First-principles data

r2SCAN run on Al5La4Si3H4 (space group Pmm2), element: H finished: avg. E_bind of H in the lattice = 0.16 eV per atom, volume change upon hydrogen uptake relative to the hydrogen-free structure = 0.0 %, E_hull of the fully H-depleted phase (that phase excluded from the hull) = 3 meV/atom, magnitude of the volume change on inserting all its H = 0.0 %, mean hydrogen binding energy = 0.16 eV
r2SCAN run on PdV2H2 (space group I4/mmm), element: H finished: avg. E_bind of H in the lattice = 0.38 eV per atom, volume change upon hydrogen uptake relative to the hydrogen-free structure = 8.3 %, E_hull of the fully H-depleted phase (that phase excluded from the hull) = 37 meV/atom, magnitude of the volume change on inserting all its H = 8.3 %, mean hydrogen binding energy = 0.38 eV
r2SCAN run on Al3La2SiH2 (space group P1), element: H finished: avg. E_bind of H in the lattice = 0.28 eV per atom, volume change upon hydrogen uptake relative to the hydrogen-free structure = 0.2 %, E_hull of the fully H-depleted phase (that phase excluded from the hull) = 5 meV/atom, magnitude of the volume change on inserting all its H = 0.2 %, mean hydrogen binding energy = 0.28 eV
PBE run on Nb3PdH3 (space group P4/mmm), element: H finished: avg. E_bind of H in the lattice = 0.30 eV per atom, volume change upon hydrogen uptake relative to the hydrogen-free structure = 9.0 %, E_hull of the fully H-depleted phase (that phase excluded from the hull) = 10 meV/atom, magnitude of the volume change on inserting all its H = 9.0 %, mean hydrogen binding energy = 0.30 eV
r2SCAN run on AlMn3H (space group P4mm), element: H finished: avg. E_bind of H in the lattice = 0.40 eV per atom, volume change upon hydrogen uptake relative to the hydrogen-free structure = -1.6 %, E_hull of the fully H-depleted phase (that phase excluded from the hull) = 24 meV/atom, magnitude of the volume change on inserting all its H = 1.6 %, mean hydrogen binding energy = 0.40 eV
PBE run on CdNa2H4 (space group Fddd), element: H finished: avg. E_bind of H in the lattice = 0.09 eV per atom, volume change upon hydrogen uptake relative to the hydrogen-free structure = 10.7 %, E_hull of the fully H-depleted phase (that phase excluded from the hull) = -3 meV/atom, magnitude of the volume change on inserting all its H = 10.7 %, mean hydrogen binding energy = 0.09 eV
r2SCAN run on Mn3GeH (space group Pm-3m), element: H finished: avg. E_bind of H in the lattice = 0.19 eV per atom, volume change upon hydrogen uptake relative to the hydrogen-free structure = 2.9 %, E_hull of the fully H-depleted phase (that phase excluded from the hull) = 16 meV/atom, magnitude of the volume change on inserting all its H = 2.9 %, mean hydrogen binding energy = 0.19 eV